Computed values

formula & space group & system & functional & remark & result \\
\hline
Ga$_{4}$Al$_{4}$N$_{7}$P & Cm & -2.4% (010) biaxial strain & PBEsol & - & hole conductivity effective mass (directional harmonic mean) 0.425 m_e; strain energy 14.80 meV/atom; avg. in-plane stress (+ = tension) -8.329 GPa \\
ordered ZnS$_{0.5}$Se$_{0.5}$ & R3m & - & PBEsol & - & hole conductivity effective mass (directional harmonic mean) 0.305 m_e \\
SnPbO$_{3}$ & Amm2 & -2.4% (001) biaxial strain & GLLB-SC & - & hole conductivity effective mass (directional harmonic mean) 0.836 m_e \\
HgMgSeTe & R3m & - & PBE+D3(BJ) & doubtful: the gap is so narrow that the bands may be inverted & hole conductivity effective mass (directional harmonic mean) 0.091 m_e \\
NbSe2Br2 & C2/m & +3.6% biaxial strain in the (001) plane & r2SCAN+D3(BJ)-ATM & doubtful & hole conductivity effective mass (directional harmonic mean) 1.554 m_e \\
chalcopyrite zinc silicon diarsenide & - & -3% (100) biaxial strain & PBEsol & - & hole conductivity effective mass (directional harmonic mean) 0.153 m_e; strain energy 16.54 meV/atom \\
ordered Mo$_{0.25}$W$_{0.75}$S$_{1.5}$Se$_{0.5}$ & Cm & uniaxial [001] strain of -0.8% & rev-vdW-DF2 & - & hole conductivity effective mass (directional harmonic mean) 0.710 m_e \\
ordered PbZr$_{0.5}$Ti$_{0.5}$O$_{3}$ & Pmm2 & - & PBEsol & doubtful & hole conductivity effective mass (directional harmonic mean) 0.526 m_e \\